Task: estimate the DFT-r2SCAN result for a-Mo–W–B (52 at.% Mo, 33 at.% W and 15 at.% B) (remark: a learned potential made the glass).
Answer: isochoric specific heat capacity from harmonic phonons at 500 K 0.212 J/(g K) and isochoric specific heat capacity from harmonic phonons at 600 K 0.214 J/(g K)

Q: What does r2SCAN+rVV10 give for amorphous Hf49Al40Zn11 oxide (remark: a learned potential made the glass)?
A: The isochoric specific heat capacity from harmonic phonons at 500 K is 0.442 J/(g K) and the isochoric specific heat capacity from harmonic phonons at 600 K is 0.459 J/(g K).

Task: estimate the r2SCAN+rVV10 result for melt-quenched amorphous ZnWMgGaOx (Zn:W:Mg:Ga = 66:18:9:7) (remark: a learned potential made the glass).
Answer: isochoric specific heat capacity from harmonic phonons at 100 K 0.207 J/(g K), isochoric specific heat capacity from harmonic phonons at 150 K 0.292 J/(g K), isochoric specific heat capacity from harmonic phonons at 200 K 0.355 J/(g K), isochoric specific heat capacity from harmonic phonons at 250 K 0.402 J/(g K), isochoric specific heat capacity from harmonic phonons at 300 K 0.437 J/(g K) and isochoric specific heat capacity from harmonic phonons at 400 K 0.482 J/(g K)

Q: What does r2SCAN+rVV10 give for melt-quenched amorphous Al-Ca-B-O-N (cation ratio Al:Ca:B = 65:19:16, N/(N+O) = 0.38) (remark: a learned potential made the glass)?
A: The isochoric specific heat capacity from harmonic phonons at 100 K is 0.246 J/(g K), the isochoric specific heat capacity from harmonic phonons at 150 K is 0.412 J/(g K), the isochoric specific heat capacity from harmonic phonons at 200 K is 0.556 J/(g K), the isochoric specific heat capacity from harmonic phonons at 250 K is 0.675 J/(g K), the isochoric specific heat capacity from harmonic phonons at 300 K is 0.771 J/(g K) and the isochoric specific heat capacity from harmonic phonons at 400 K is 0.907 J/(g K).